Calculated properties

compound & symmetry & system & method & remark & result & experiment \\
\hline
(110) 3C-silicon carbide surface & - & 10.8 Å thick hydrogen-passivated film & PBE+D3 & - & electron affinity 3.3 eV & - \\
(100) SrNi$_{2}$Ge$_{2}$ surface & I4/mmm, #139 & 4.1 Å thick film & vdW-DF-C09 & doubtful: it includes the strain energy of another functional's geometry & γ$_{surf}$ 1.4 J/m² & - \\
Ge$_{3}$N$_{4}$ (germanium nitride) & I-43d, #220 & neutral N monovacancy (V$_{N}$), 28 atoms per supercell & PBE+D3(BJ) & - & theoretical largest eigenvalue gap in the neighborhood of the Fermi level 0.844 eV; theoretical occupied-unoccupied gap 0.000 eV & - \\
(11-20) Li$_{4}$MgHg$_{2}$Ge surface & R3m, #160 & 6.8 Å thick film & PBEsol & - & mean distance to the closest neighbouring atom 2.692 Å; slab thickness between the outermost nuclei 5.198 Å; shortest nearest-neighbor distance 2.589 Å & - \\
La2TaNbO8 & P2 & Y substituting for La (site 1 of 2), 1 in 4 & r²SCAN & - & a-axis length 5.257 Å; lattice parameter b 5.651 Å; c-axis length 5.447 Å; mean dopant–neighbour distance over the 8 closest atoms 2.421 Å; relative change in mean atomic volume -2.738 % & - \\
Cu2SnS3 & Cc & (010) surface, 17.5 Å film & PET-OMAD-S (machine-learned potential) & - & γ$_{surf}$ 0.4 J/m² & - \\
(11-20) w-boron nitride surface & P6$_{3}$mc, #186 & 12.8 Å thick film & PBE & - & electron affinity 2.7 eV & BN (cubic, F-43m): electron affinity -0.3 eV \\
MnP-type nickel monosilicide & Pnma, #62 & substitutional As on the Si site (As$_{Si}$), 25% As doping & PBEsol & - & electronic density of states near the Fermi level (within about 0.4 eV) 0.369 states/eV per atom & - \\
(0001) C40 tantalum digermanide surface & - & 4.5 Å thick film & PET-OMat-S (machine-learned potential) & - & γ$_{surf}$ 1.5 J/m² & - \\
Si$_{2}$N$_{2}$O (disilicon dinitride oxide) & Cmc2$_{1}$, #36 & (010) surface, 8.3 Å thick film & r²SCAN & - & electron affinity 3.2 eV & - \\
NbVO$_{5}$ & Cm, #8 & neutral O monovacancy (v$_{O}$) (next to 1 Nb and 2 V), 28 atoms per supercell & r²SCAN & doubtful & largest on-site spin moment 0.736 μ_B & - \\
ordered Rb$_{0.5}$K$_{0.5}$Re$_{2}$As$_{2}$ & C2/m, #12 & - & PET-OMat-S (machine-learned potential) & doubtful: it relaxed to a cell whose proportions differ from the given one's by over 8% & heat of formation -0.1 eV per atom & - \\
Hf2CH & R-3m & N substituting for C, 1 in 7 & PBEsol & - & ΔE$_{sub}$ -1.9 eV & - \\
CuAu-ordered GaAs$_{0.5}$P$_{0.5}$ & - & - & PBEsol+D3 & - & bulk modulus B$_{0}$ 82 GPa & - \\
LiAg$_{3}$Cl$_{4}$ & Pm-3m, #221 & - & PW91 & - & average volume per atom 21 Å³/atom & - \\
ordered Sc$_{0.75}$Al$_{0.25}$N & I4/mmm, #139 & substitutional Ti on the Sc site (Ti$_{Sc}$) (site 2 of 2), 1 in every 12 substituted & PBE & - & a-axis length 4.427 Å; c-axis length 8.757 Å; mean dopant–neighbour distance over the 6 closest atoms 2.167 Å; relative change in mean atomic volume -1.458 % & - \\
NbMo$_{2}$S$_{3}$Se$_{3}$ & P3m1, #156 & neutral S monovacancy (V$_{S}$) (site 1 of 3), 36 atoms per supercell & GFN1-xTB (tight binding) & - & electronic density of states near the Fermi level (within about 0.4 eV) 0.398 states/eV per atom & - \\
hcp Mg & P63/mmc & - & PBE+D3 & - & electronic density of states near the Fermi level (within about 0.4 eV) 0.324 states/eV per atom & - \\
(311) antifluorite magnesium germanide surface & Fm-3m, #225 & 17.3 Å thick film & LAK & - & electron affinity 3.6 eV & - \\
MoGe & P2$_{1}$3, #198 & - & PBE & doubtful: it includes the strain energy of another functional's geometry & heat of formation 0.0 eV per atom & - \\
(110) full-Heusler TiFe$_{2}$Sn surface & - & 8.4 Å thick film & PBEsol & doubtful & mean distance to the closest neighbouring atom 2.449 Å; slab thickness between the outermost nuclei 6.898 Å; shortest nearest-neighbor distance 2.372 Å & - \\
Fe2PtPd & Pmmm & - & EAM (force field) & - & average volume per atom 13 Å³/atom & - \\
(001) orthorhombic sodium tantalate surface & Pnma, #62 & 8.3 Å thick film & PBE & - & electron affinity 3.8 eV & - \\
HfO$_{2}$ (hafnium oxide) & Pbca, #61 & (001) surface, 5.1 Å thick film & PBE & - & mean distance to the closest neighbouring atom 2.025 Å; slab thickness between the outermost nuclei 4.299 Å; shortest nearest-neighbor distance 1.943 Å & - \\
Zn$_{4}$ZrP$_{2}$As$_{2}$ & P4/mmm, #123 & substitutional Ge on the As site (Ge$_{As}$) (8-fold site), 12.5% Ge doping & PBE & - & a-axis length 3.956 Å; c-axis length 11.54 Å; mean dopant–neighbour distance over the 8 closest atoms 2.612 Å; relative change in mean atomic volume -0.379 % & - \\
ordered In$_{0.5}$Ga$_{0.5}$Te & - & substitutional Ge on the Ga site (Ge$_{Ga}$) in a sheet, 11.1% Ge doping & PBEsol & doubtful & total magnetic moment per cell 0.500 μ_B; largest on-site spin moment 0.040 μ_B & - \\
SnSi$_{2}$Ge$_{3}$ & P3m1, #156 & - & r²SCAN & - & heat of formation 0.1 eV per atom & - \\
InSc$_{5}$N$_{5}$Sb & P3m1, #156 & substitutional Zn on the Sc site (Zn$_{Sc}$) (site 5 of 5), 1 in every 15 substituted & PBE & doubtful: it includes the strain energy of another functional's geometry & ΔE$_{sub}$ 4.0 eV & - \\
ZnSiN$_{2}$ (zinc silicon nitride) & P3m1, #156 & - & MACE-MPA-0 (machine-learned potential) & - & Hill-averaged shear modulus G$_{H}$ 87.13 GPa; E$_{VRH}$ 222.3 GPa; C11 289.1 GPa; C12 105.1 GPa; C13 76.16 GPa; C33 401.6 GPa & - \\
ZrSnS2Se2 & P2/m & - & r2SCAN+rVV10 & doubtful & electronic density of states near the Fermi level (within about 0.2 eV) 0.091 states/eV per atom & - \\
shcherbinaite (vanadium pentoxide) & - & (010) surface, 11.6 Å thick film & PBEsol & - & mean distance to the closest neighbouring atom 1.692 Å; slab thickness between the outermost nuclei 10.12 Å; shortest nearest-neighbor distance 1.583 Å & - \\
CSi$_{2}$ & Fddd, #70 & - & PBEsol & - & average volume per atom 13 Å³/atom & - \\